AlCoNiTi in Pmmm, on the lattice of CoPtNiAl by DFT-PBEsol → mean distance to the nearest neighbour 2.572 Å, mean distance from the Ti site to its 12 nearest neighbours 2.585 Å
21R-carborundum, +4.5% uniaxial strain along [0001] by Tersoff (force field) → energy relative to the unstrained cell 33.19 meV/atom, uniaxial stress, positive in tension 22.74 GPa
H$_{4}$Li$_{3}$Na in Pmmm, -0.75% biaxial strain in the (100) plane by mBJ (remark: doubtful) → hole mass (harmonic mean over directions) 1.125 m_e
yttrium titanium oxysulfide (Y$_{2}$Ti$_{2}$O$_{5}$S$_{2}$) in I4/mmm, at 12 GPa by DFT-PBEsol (remark: doubtful) → mean electronic relative permittivity 6.920, long-wavelength refractive index (mean over directions) 2.631
Cu$_{2}$GePbS$_{4}$ in I$\bar{4}$ by DFT-PBEsol (remark: doubtful) → mean electronic relative permittivity 11.10, long-wavelength refractive index (mean over directions) 3.331
AuBi$_{2}$Sn$_{2}$ in C222 by DFT-r2SCAN → formation energy 0.10 eV per atom
Al$_{4}$Mn in Im$\bar{3}$m by DFT-PBE → density of states within about 0.4 eV of the Fermi level 0.449 states/eV per atom, largest spin moment on one atom 0.953 μB
InGaAl8As10 in Cm by GFN1-xTB (tight binding) → volume 22.3 Å³ per atom
MgCu2-type BaPd$_{2}$, on the lattice of BaRh2 by DFT-PBE → longitudinal speed of sound in a polycrystal 3.934 km/s, transverse speed of sound in a polycrystal 1.915 km/s, elastic Debye temperature 231.3 K
NbW$_{2}$ in I4/mmm by PET-OMAD-S (machine-learned potential) → elastic constant C44 89.86 GPa, Poisson's ratio (Hill average) 0.333, longitudinal speed of sound in a polycrystal 4.813 km/s, transverse speed of sound in a polycrystal 2.409 km/s, elastic Debye temperature 317.4 K
GaInO$_{6}$Sc$_{2}$ in R3, +2.4% uniaxial strain along [11-20] by DFT-PBEsol → mean electron effective mass 0.38 electron masses
alpha-quartz silicon(IV) oxide by DFT-r2SCAN → calculated band gap 6.60 eV [experiment: band gap = 8.9 eV (α-quartz)]